Simulation summary

Q: What does ωB97M-V/C-PCM//B3LYP-D4 give for rupture of the silicon–oxygen bond of the low-k organosilicate model compound Si(OSiH₃)₂(CH₃)-OSiH₃ by the H₂PO₄⁻ anion in an aqueous medium (3 additional explicit water molecules, 1 M etchant, associative mechanism) (remark: this method missed its lab check; the change with temperature is unreliable)?
A: The log10 of the per-bond transition state theory rate in s⁻¹ at 80 °C in 1 M etchant is 1.2 and the log10 of the per-bond transition state theory rate in s⁻¹ at 160 °C in 1 M etchant is 1.4.

Task: estimate the r²SCAN+rVV10 result for AlMe2Cl adsorbed on bare β-Ga2O3(010) (coverage 0.73 per nm², reacted: split into AlCH3Cl (on Ga and O) and CH3 (on Ga), 1 Al-C bond opened) (remark: not checked against measurements; counts from the monomer, though the vapour can be largely dimers; the surface is metastable, as it has a lower form; other products may be lower).
Answer: reactive chemisorption energy, gas-phase reference (negative = exothermic) -5.13 eV